Computed values

Task: estimate the ωB97M-V/SMD//B3LYP-D4 with 12 explicit outer waters result for [Mn(H3SiO4)2(H2O)4](aq) (octahedral, sextet, ligand bound by 2 O, protonated at O ×6; ligand, in any protonation state: silicate).
Answer: total outer-water charge (IAO) 0.24 e

Q: What does ωB97M-V/SMD//B3LYP-D4 with 12 explicit outer waters give for aqueous [Ru(C6H5O7)(OH)(H2O)2] (octahedral, triplet, ligand bound by 1 alcohol O and 2 carboxyl O, protonated at carboxyl O; ligand, in any protonation state: citrate)?
A: The total outer-water charge (IAO) is 0.19 e.

Task: estimate the ωB97M-V/SMD//B3LYP-D4 with 12 explicit outer waters result for [VO(C6H5O7)(H2O)2]⁻(aq) (octahedral, doublet, ligand bound by 1 alcohol O and 2 carboxyl O, protonated at carboxyl O; ligand, in any protonation state: citrate).
Answer: total outer-water charge (IAO) -0.11 e

Q: What does ωB97M-V/SMD//B3LYP-D4 with 12 explicit outer waters give for the dication [In(C2H3N3)2(OH)(H2O)3]²⁺ in water (octahedral, singlet, ligand bound by 2 ring N, protonated at ring N ×2; ligand, in any protonation state: 1,2,4-triazole)?
A: The total outer-water charge (IAO) is 0.31 e.

Q: What does ωB97M-V/SMD//B3LYP-D4 with 12 explicit outer waters give for [Au(C3H3O4)(H2O)](aq) (linear, singlet, ligand bound by 1 carboxyl O, protonated at carboxyl O; ligand, in any protonation state: malonate)?
A: The total outer-water charge (IAO) is 0.10 e.